Simulation summary

Formula & Space group & Case & Functional & Remark & E_f [eV] \\
\hline
LiGaAs₂O₇ & C2 & neutral gallium self-interstitial (Gaᵢ), 33-atom supercell, elemental reference states & SevenNet-0+D3(BJ) (machine-learned potential) & - & -0.14 \\
Ba2AlSiP & P-1 & neutral Ba vacancy (14-fold site), 30-atom cell, from the pure elements & GAM & doubtful: it includes the strain energy of another functional's geometry & 2.86 \\